DFT results

PBEsol run on polar orthorhombic (Pca21) HfO2 with Dy on 12.5% of the cation sites and compensating vacancies on 3.12% of the O sites, stress-free, one quasi-random Hf28Dy4O62 cell, uniform polarization reversal through the tetragonal structure (remark: the same calculation in r2SCAN+rVV10 missed its lab check; real films switch at far lower fields) finished: ideal coercive field from the steepest point of the switching energy profile, forward = 9.0 MV/cm, ideal coercive field from the steepest point of the switching energy profile, backward = 2.6 MV/cm
HSE06 on r2SCAN geometries run on amorphous In-Ga-Zn-O (In:Ga:Zn = 1:4:1), Ga atom (bonded to 6 O at 1.92 to 2.05 Å), pristine, quenched model 2 (remark: such values missed their lab check; a learned potential made the glass) finished: gallium-71 quadrupolar coupling C_Q = 10.9 MHz
scalar-relativistic r2SCAN run on isolated neutral Zn–I diatomic system, lowest-energy spin-unrestricted solution found finished: spin-squared expectation value ⟨S²⟩ at 0.3 Å = 0.75, spin-squared expectation value ⟨S²⟩ at 0.35 Å = 0.75, spin-squared expectation value ⟨S²⟩ at 0.4 Å = 0.75, spin-squared expectation value ⟨S²⟩ at 0.45 Å = 3.76, spin-squared expectation value ⟨S²⟩ at 0.5 Å = 3.75, spin-squared expectation value ⟨S²⟩ at 0.6 Å = 0.75
scalar-relativistic MP2 run on an isolated pair of neutral Mn and Cd atoms, lowest electronic state found, relative to the separate atoms (remark: not checked against measurements) finished: V(r = 2.4 Å) = 0.782 eV, V(r = 2.6 Å) = 0.324 eV, V(r = 2.8 Å) = 0.104 eV, V(r = 3 Å) = 0.011 eV